Relaxed structures from a DFT study of interstitial O near the interface of SiO2 on Si0.5Ge0.5(001) strained to Si

They can include metastable forms and reference structures, such as a clean host or a free molecule. Learned potentials proposed many of the starting structures, and made any amorphous part.

A periodic cell (Ge44H6O70Si89, charge -2), relaxed in HSE06:
209
Lattice="10.8886 0 0 0 10.8886 0 0.5626 0.159 30.5215" pbc="T T T"
O 8.429 2.656 0.291
Si 3.975 9.274 0.59
Si 7.352 1.498 0.749
Si 4.55 4.061 0.697
Si 1.377 1.213 0.762
Si 7.575 7.325 0.783
Si 9.306 9.005 0.819
Si 9.49 3.779 0.872
Si 2.892 5.359 1.785
Ge 0.345 7.92 1.85
Ge 5.671 8.212 1.931
Si 8.334 5.471 2.039
Si 2.779 10.74 2.034
Ge 5.792 2.671 2.112
Si 8.349 10.752 2.083
Ge 0.136 2.608 2.204
Si 1.567 4.115 3.346
Ge 4.202 6.762 3.268
Ge 4.195 1.31 3.35
Ge 9.72 6.838 3.427
Si 1.4 9.425 3.405
Si 7.036 4.123 3.49
Si 6.905 9.55 3.475
Ge 9.616 1.246 3.561
Si 2.867 8.159 4.725
Si 2.891 2.759 4.75
Ge 0.165 5.395 4.819
Ge 5.548 5.426 4.805
Si 8.294 8.177 4.806
Si 8.337 2.75 4.873
Ge 0.152 10.777 4.912
Ge 5.528 10.865 4.871
Ge 1.548 1.373 6.197
Ge 6.966 1.368 6.242
Si 4.197 4.066 6.215
Ge 1.58 6.784 6.2
Ge 6.961 6.807 6.223
Si 4.151 9.475 6.212
Si 9.689 4.057 6.255
Si 9.608 9.475 6.269
Ge 5.591 2.761 7.641
Si 2.872 5.394 7.634
Si 8.307 5.392 7.605
Ge 0.159 8.151 7.62
Ge 5.567 8.19 7.639
Si 2.841 10.841 7.604
Si 8.289 10.845 7.646
Ge 0.173 2.728 7.662
Ge 4.181 1.347 8.998
Si 6.991 4.082 9.047
Ge 9.653 6.758 9.018
Si 1.513 9.515 9.03
Ge 9.635 1.338 9.058
Si 1.553 4.065 9.054
Ge 4.195 6.789 9.06
Si 6.946 9.53 9.052
Si 2.894 2.731 10.44
Ge 11.035 5.375 10.446
Si 2.849 8.2 10.446
Si 8.304 8.158 10.387
Ge 5.551 10.883 10.439
Si 8.307 2.745 10.465
Ge 5.608 5.404 10.462
Ge 11.027 10.827 10.465
Ge 1.566 1.342 11.843
Ge 1.537 6.774 11.846
Si 9.597 9.47 11.81
Si 4.165 9.565 11.847
Ge 6.915 1.394 11.871
Si 4.225 4.06 11.86
Si 9.662 4.061 11.874
Ge 7.009 6.804 11.86
Ge 11.074 2.721 13.247
Si 2.916 5.405 13.245
Ge 10.957 8.114 13.213
Ge 5.585 8.239 13.187
Si 8.224 10.792 13.167
Si 8.343 5.407 13.279
Si 2.866 10.877 13.318
Ge 5.561 2.787 13.371
Ge 9.615 1.24 14.49
Si 1.595 4.068 14.638
Ge 4.269 6.846 14.618
Si 1.463 9.441 14.559
Si 7.021 4.144 14.735
Si 6.911 9.531 14.662
Ge 4.17 1.386 14.821
Ge 9.635 6.773 14.758
Si 8.379 2.651 15.944
Si 10.934 10.714 15.859
Si 2.808 8.161 15.969
Ge 11.133 5.377 16.075
Ge 5.822 5.712 16.117
Si 8.245 8.222 16.079
Si 3.016 2.99 16.208
Ge 5.62 10.877 16.174
O 1.067 0.855 16.619
Si 10.079 3.6 17.225
Si 4.234 4.593 17.343
Si 9.428 9.738 17.345
Si 7.325 1.164 17.404
Si 1.832 6.568 17.386
Si 3.986 9.591 17.365
Si 0.802 2.002 17.728
O 2.292 2.653 17.696
Ge 6.937 7.179 17.794
O 3.071 5.624 17.899
O 8.419 10.926 17.895
H 3.069 10.547 18.042
O 5.03 3.965 18.618
H 9.635 4.008 18.569
O 6.831 2.021 18.701
O 1.109 7.192 18.703
O 10.001 8.942 18.661
Si 5.335 8.556 18.917
O 11.235 1.252 19.084
Si 6.335 3.404 19.376
O 7.553 4.482 19.43
Si 10.644 7.668 19.435
O 9.602 6.416 19.477
Si 8.022 6.03 19.675
O 5.935 9.852 19.747
O 4.755 7.542 20.073
Si 10.942 1.262 20.668
O 5.859 3.095 20.868
O 11.06 8.163 20.912
O 9.351 1.203 21.013
O 0.687 2.622 21.227
Si 5.651 10.42 21.244
O 4.655 0.795 21.296
O 7.766 6.332 21.257
O 0.71 10.79 21.268
O 3.275 2.982 21.498
Si 4.728 2.352 21.741
Si 4.584 7.682 21.686
O 7.054 10.919 21.839
Si 10.933 9.445 21.89
O 1.629 4.975 21.956
O 3.068 7.271 22.048
Si 8.609 0.268 22.126
Si 1.82 3.358 22.106
O 4.947 9.217 22.074
O 9.35 9.72 22.102
O 5.566 6.707 22.497
Si 7.054 6.123 22.712
Si 2.356 6.084 22.89
O 6.99 4.558 23.123
O 5.217 2.547 23.264
O 0.756 9.156 23.292
O 8.773 0.957 23.561
O 1.604 2.809 23.598
O 3.486 5.273 23.696
O 7.769 6.943 23.898
O 1.33 6.709 23.95
Si 6.214 3.517 24.106
H 2.034 3.219 24.357
Si 0.663 8.075 24.494
O 10.034 7.749 24.83
O 7.233 2.575 24.908
Si 8.109 1.224 25.01
O 5.363 4.366 25.171
Si 3.938 5.107 25.241
Si 8.592 7.217 25.282
O 7.189 10.834 25.397
O 2.783 4.133 25.841
O 1.411 8.654 25.773
O 4.053 6.557 25.912
O 9.313 1.475 26.037
O 8.723 5.841 26.109
O 5.417 8.89 26.102
O 7.949 8.419 26.153
H 2.836 10.654 26.344
Si 6.856 9.588 26.397
O 0.761 2.613 26.675
Si 4.615 7.71 26.922
Si 2.182 9.481 26.936
Si 2.006 3.539 27.144
Si 10.138 2.255 27.19
O 9.355 3.635 27.539
O 3.311 8.469 27.538
Si 8.83 5.205 27.623
O 5.258 4.197 27.926
O 1.424 4.781 27.947
O 5.682 7.027 27.911
O 6.873 10.216 27.891
O 3.078 2.674 27.978
O 1.105 9.985 28.029
O 5.369 1.492 28.214
O 7.438 5.351 28.348
O 10.307 1.16 28.381
O 10.05 6.049 28.353
Si 4.588 2.88 28.556
Si 5.751 5.57 28.75
Si 6.168 0.304 28.981
Si 0.54 5.549 29.048
Si 11.047 10.774 29.085
O 4.01 5.921 29.248
O 1.513 6.69 29.659
O 10.012 9.729 29.76
O 7.29 0.985 29.918
H 7.823 7.241 29.882
O 5.146 10.31 29.868
O 4.57 3.074 30.16
O 10.99 4.489 30.183
O 1.037 0.423 30.314
Si 3.059 6.71 30.272
H 2.627 2.32 30.417
O 6.079 5.233 30.367
O 3.573 8.263 30.498

A periodic cell (Ge44H6O70Si89, charge +1, net moment 1 μB), relaxed in HSE06:
209
Lattice="10.8886 0 0 0 10.8886 0 0.5626 0.159 30.5215" pbc="T T T"
O 2.779 8.312 0.016
O 8.429 2.723 0.243
Si 1.509 7.319 0.296
Si 3.908 9.376 0.575
Si 1.323 1.259 0.688
Si 7.348 1.573 0.719
Si 4.509 4.062 0.658
Si 9.118 9.145 0.731
Si 9.459 3.88 0.815
O 2.041 5.901 0.849
Si 7.497 7.365 0.759
Ge 5.584 8.232 1.903
Ge 0.115 8.296 1.928
Si 2.814 0.016 2.001
Si 2.959 5.195 2.006
Si 8.303 5.526 2.027
Ge 0.123 2.682 2.136
Ge 5.819 2.756 2.08
Si 8.282 10.843 2.097
Ge 4.226 6.767 3.318
Ge 4.25 1.381 3.356
Ge 9.756 6.802 3.402
Si 1.503 9.562 3.405
Si 6.876 9.55 3.44
Ge 9.636 1.3 3.516
Si 1.566 4.005 3.47
Si 7.046 4.174 3.498
Si 2.879 8.179 4.739
Si 2.923 2.711 4.846
Ge 0.198 5.395 4.85
Si 8.324 8.197 4.766
Si 8.347 2.773 4.867
Ge 5.572 5.446 4.852
Ge 0.152 10.822 4.903
Ge 5.552 10.882 4.868
Ge 1.562 1.343 6.245
Ge 6.979 1.389 6.236
Si 4.213 4.086 6.244
Ge 1.585 6.815 6.212
Ge 7.007 6.828 6.216
Si 4.166 9.505 6.209
Si 9.617 9.497 6.244
Si 9.691 4.073 6.258
Si 8.324 5.408 7.628
Ge 0.155 8.174 7.629
Ge 5.591 8.209 7.633
Si 8.304 10.866 7.645
Ge 0.18 2.739 7.674
Ge 5.604 2.771 7.662
Si 2.885 5.423 7.654
Si 2.858 10.826 7.652
Ge 4.194 1.358 9.012
Ge 9.664 6.774 9.028
Si 1.518 9.511 9.05
Si 6.961 9.549 9.045
Ge 9.646 1.35 9.063
Si 1.564 4.08 9.055
Si 7.003 4.094 9.055
Ge 4.22 6.81 9.06
Si 8.307 8.171 10.399
Si 2.901 2.744 10.456
Si 8.315 2.754 10.481
Ge 5.62 5.416 10.478
Ge 11.048 5.388 10.46
Si 2.86 8.199 10.467
Ge 11.037 10.84 10.482
Ge 5.566 10.892 10.455
Si 9.604 9.48 11.815
Ge 1.573 1.354 11.851
Ge 6.922 1.405 11.881
Si 4.234 4.072 11.865
Si 9.671 4.07 11.879
Ge 1.55 6.774 11.86
Ge 7.017 6.816 11.87
Si 4.174 9.574 11.852
Ge 10.96 8.117 13.222
Ge 5.586 8.243 13.204
Si 8.23 10.799 13.178
Ge 11.075 2.725 13.265
Si 2.924 5.406 13.265
Si 8.351 5.415 13.293
Si 2.874 10.887 13.33
Ge 5.567 2.796 13.383
Ge 9.611 1.248 14.501
Si 1.597 4.069 14.649
Ge 4.272 6.849 14.629
Si 1.466 9.447 14.558
Si 7.027 4.152 14.745
Si 6.919 9.538 14.667
Ge 4.175 1.395 14.825
Ge 9.641 6.778 14.769
Si 10.937 10.719 15.867
Si 8.382 2.658 15.961
Si 2.804 8.166 15.969
Ge 11.135 5.377 16.087
Ge 5.823 5.714 16.126
Si 8.25 8.229 16.087
Si 3.018 2.991 16.222
Ge 5.625 10.884 16.174
O 1.072 0.878 16.59
Si 10.084 3.603 17.242
Si 3.98 9.607 17.349
Si 7.323 1.165 17.416
Si 4.234 4.595 17.355
Si 1.833 6.575 17.394
Si 9.434 9.743 17.362
Si 0.806 1.996 17.733
O 2.297 2.649 17.702
Ge 6.935 7.181 17.789
O 3.072 5.631 17.894
O 8.418 10.928 17.894
H 3.063 10.568 18.019
O 5.023 3.963 18.623
H 9.64 4.014 18.584
O 6.814 2.011 18.707
O 1.106 7.198 18.703
O 9.999 8.942 18.671
Si 5.318 8.56 18.896
O 11.234 1.218 19.066
Si 6.325 3.397 19.385
O 7.547 4.471 19.412
Si 10.638 7.66 19.44
O 9.597 6.407 19.455
Si 8.021 6.016 19.656
O 5.918 9.847 19.732
O 4.702 7.542 20.024
Si 10.937 1.229 20.654
O 5.849 3.094 20.878
O 11.046 8.135 20.923
O 9.344 1.167 20.991
O 0.681 2.591 21.21
O 7.751 6.322 21.232
Si 5.636 10.399 21.237
O 4.653 0.783 21.306
O 0.709 10.763 21.26
O 3.268 2.965 21.533
Si 4.539 7.665 21.637
Si 4.724 2.338 21.751
O 7.046 10.876 21.832
O 1.597 4.95 21.947
Si 10.931 9.426 21.89
O 3.024 7.259 22.013
Si 8.598 0.242 22.105
Si 1.796 3.333 22.101
O 4.929 9.186 22.052
O 9.352 9.702 22.125
O 5.507 6.65 22.418
Si 7.005 6.118 22.662
Si 2.334 6.065 22.857
O 6.99 4.57 23.146
O 5.235 2.529 23.274
O 0.758 9.134 23.296
O 8.742 0.956 23.536
O 1.552 2.801 23.602
O 3.486 5.256 23.651
O 7.663 7.016 23.834
O 1.349 6.683 23.966
Si 6.221 3.508 24.108
H 1.99 3.221 24.346
Si 0.635 8.036 24.469
O 9.998 7.675 24.751
O 7.239 2.575 24.941
Si 8.113 1.216 24.988
O 5.349 4.347 25.181
Si 3.942 5.125 25.183
Si 8.535 7.216 25.179
O 7.203 10.822 25.423
O 4.093 6.581 25.849
O 1.291 8.609 25.81
O 2.765 4.236 25.864
O 9.358 1.44 25.995
O 8.586 5.786 25.956
O 7.957 8.381 26.156
O 5.45 8.854 26.241
H 2.78 10.604 26.281
Si 6.897 9.577 26.419
O 0.75 2.759 26.703
Si 4.547 7.691 26.932
Si 2.116 9.455 26.905
Si 10.148 2.26 27.131
Si 2.027 3.631 27.163
Si 8.893 5.178 27.422
O 9.293 3.605 27.457
O 3.239 8.438 27.524
O 3.093 2.679 27.922
O 5.244 4.207 27.945
O 6.943 10.214 27.919
O 10.123 6.049 28.03
O 1.104 10.007 28.047
O 1.611 4.859 28.119
O 5.376 6.883 28.082
O 5.392 1.496 28.206
O 7.569 5.374 28.322
O 10.343 1.219 28.368
Si 4.575 2.851 28.533
Si 5.995 5.485 28.62
Si 6.194 0.302 28.964
Si 11.398 5.69 28.953
Si 11.023 10.803 29.057
O 1.195 7.055 29.505
O 9.918 9.785 29.685
O 5.148 10.304 29.83
O 7.279 1.014 29.925
H 7.802 7.23 29.856
O 4.514 3.082 30.139
O 10.854 4.729 30.131
H 2.499 2.304 30.228
O 5.771 5.376 30.233
O 0.954 0.369 30.375

A periodic cell (Ge44H6O69Si89), relaxed in r2SCAN:
208
Lattice="10.8886 0 0 0 10.8886 0 0.5626 0.159 30.5215" pbc="T T T"
O 2.784 8.079 0.016
Si 1.885 6.657 0.067
O 8.391 2.656 0.237
Si 3.935 4.652 0.183
Si 3.859 9.214 0.548
Si 1.351 1.179 0.705
Si 7.263 1.557 0.723
Si 7.493 7.312 0.73
Si 9.157 9.055 0.711
Si 9.463 3.786 0.821
Ge 0.19 8.023 1.85
Ge 5.591 8.183 1.894
Ge 5.611 2.762 2.003
Si 8.277 5.452 1.985
Si 2.792 10.761 1.991
Ge 0.129 2.61 2.138
Si 2.805 5.407 2.124
Si 8.29 10.804 2.124
Ge 4.204 1.3 3.332
Si 6.961 4.094 3.421
Ge 9.699 6.74 3.4
Ge 4.252 6.783 3.397
Si 1.469 9.412 3.369
Si 6.869 9.505 3.445
Ge 9.642 1.251 3.537
Si 1.522 3.989 3.47
Si 2.892 2.655 4.822
Si 8.308 2.722 4.839
Si 8.289 8.138 4.782
Si 2.872 8.158 4.792
Ge 0.145 5.355 4.865
Ge 5.58 5.377 4.864
Ge 0.138 10.724 4.88
Ge 5.538 10.839 4.873
Ge 1.533 1.282 6.228
Ge 6.963 1.349 6.238
Si 4.19 4.023 6.239
Ge 1.562 6.763 6.223
Ge 6.985 6.776 6.244
Si 9.644 4.022 6.263
Si 9.598 9.438 6.253
Si 4.158 9.482 6.253
Si 2.866 5.369 7.65
Si 8.307 5.367 7.644
Ge 0.144 8.131 7.64
Ge 5.577 8.163 7.649
Si 8.29 10.823 7.645
Ge 0.154 2.681 7.655
Ge 5.59 2.728 7.665
Si 2.84 10.81 7.663
Ge 4.181 1.327 9.031
Ge 9.654 6.734 9.045
Ge 9.631 1.307 9.071
Si 1.54 4.028 9.053
Si 6.984 4.056 9.072
Ge 4.2 6.762 9.069
Si 1.504 9.482 9.062
Si 6.949 9.509 9.058
Si 8.303 8.137 10.407
Si 2.888 2.714 10.46
Si 8.309 2.719 10.483
Ge 11.04 5.346 10.459
Ge 5.604 5.382 10.486
Si 2.854 8.167 10.463
Ge 11.025 10.809 10.489
Ge 5.556 10.858 10.457
Si 9.597 9.451 11.83
Ge 1.563 1.327 11.866
Ge 6.915 1.372 11.885
Si 4.222 4.042 11.881
Si 9.666 4.037 11.892
Ge 1.544 6.743 11.857
Ge 7.008 6.786 11.879
Si 4.171 9.539 11.863
Ge 10.967 8.09 13.218
Ge 5.592 8.222 13.212
Si 8.222 10.779 13.185
Ge 11.075 2.704 13.275
Si 2.918 5.389 13.27
Si 8.348 5.391 13.296
Si 2.872 10.861 13.332
Ge 5.567 2.769 13.384
Ge 9.605 1.226 14.508
Ge 4.276 6.83 14.638
Si 1.466 9.418 14.566
Si 1.598 4.056 14.665
Si 6.917 9.52 14.687
Ge 4.179 1.372 14.835
Si 7.024 4.13 14.753
Ge 9.648 6.76 14.768
Si 10.945 10.707 15.864
Si 8.381 2.642 15.972
Si 2.816 8.15 15.983
Ge 11.14 5.375 16.102
Ge 5.831 5.7 16.135
Si 8.28 8.224 16.088
Si 3.038 2.981 16.225
Ge 5.623 10.87 16.198
O 1.095 0.884 16.554
Si 10.088 3.598 17.246
Si 7.328 1.154 17.436
Si 4.249 4.586 17.369
Si 1.844 6.565 17.409
Si 3.987 9.582 17.383
Si 9.455 9.743 17.376
Si 0.815 1.993 17.704
O 2.312 2.638 17.714
Ge 6.966 7.178 17.788
O 3.081 5.614 17.922
O 8.423 10.914 17.922
H 3.065 10.535 18.064
O 5.038 3.956 18.646
H 9.664 3.98 18.605
O 6.838 2.002 18.743
O 1.134 7.198 18.73
O 10.017 8.951 18.699
Si 5.372 8.556 18.913
O 11.217 1.19 19.02
Si 6.354 3.403 19.399
O 7.576 4.479 19.425
O 9.625 6.412 19.49
Si 10.664 7.668 19.462
Si 8.04 6.03 19.671
O 5.97 9.863 19.735
O 4.825 7.526 20.076
Si 10.96 1.259 20.612
O 5.894 3.125 20.905
O 11.076 8.159 20.946
O 9.376 1.21 20.998
O 0.721 2.638 21.111
Si 5.685 10.433 21.233
O 0.751 10.806 21.23
O 4.69 0.812 21.288
O 7.766 6.336 21.255
O 3.297 3.001 21.507
Si 4.748 2.365 21.749
Si 4.616 7.694 21.681
O 7.09 10.916 21.845
O 1.622 5.006 21.867
Si 10.99 9.473 21.888
Si 1.812 3.385 22.034
O 3.082 7.306 22.008
Si 8.642 0.291 22.129
O 4.98 9.229 22.068
O 9.414 9.757 22.165
O 5.573 6.717 22.534
Si 7.066 6.128 22.71
Si 2.351 6.104 22.808
O 7.02 4.565 23.152
O 5.231 2.544 23.285
O 0.879 9.209 23.269
O 1.519 2.862 23.531
O 8.774 1.023 23.555
O 3.492 5.267 23.593
O 1.346 6.718 23.911
O 7.8 6.958 23.891
Si 6.224 3.523 24.117
H 1.958 3.261 24.29
Si 0.729 8.114 24.445
O 10.069 7.887 24.757
Si 8.131 1.252 25.014
O 7.221 2.589 24.975
Si 3.933 5.153 25.134
O 5.353 4.397 25.163
Si 8.672 7.267 25.222
O 7.25 10.827 25.418
O 2.752 4.256 25.789
O 4.057 6.613 25.798
O 1.463 8.643 25.765
O 9.35 1.511 26.04
O 8.929 5.882 26.035
O 5.459 8.867 26.148
O 7.98 8.38 26.185
Si 6.906 9.577 26.4
H 2.878 10.642 26.418
O 0.844 2.659 26.648
Si 4.602 7.686 26.881
Si 2.206 9.453 26.949
Si 2.056 3.631 27.109
Si 10.233 2.274 27.153
O 9.522 3.691 27.524
Si 9.133 5.275 27.527
O 3.317 8.416 27.566
O 3.179 2.732 27.839
O 5.427 4.18 27.906
O 5.541 6.875 27.929
O 6.896 10.195 27.905
O 1.541 4.842 28.021
O 1.121 9.925 28.063
O 5.376 1.487 28.32
O 7.725 5.41 28.289
O 10.251 6.175 28.312
O 10.398 1.191 28.364
Si 4.626 2.904 28.526
Si 6.151 5.501 28.549
Si 6.146 0.229 29
Si 0.695 5.67 29.144
Si 11.04 10.757 29.062
O 9.918 9.737 29.667
O 3.437 5.714 29.793
H 7.776 7.273 29.816
O 5.086 10.186 29.804
O 7.268 0.874 29.97
O 4.44 3.277 30.101
H 2.569 2.185 30.232
O 10.973 4.537 30.16
O 5.934 5.431 30.17
O 0.953 0.31 30.389
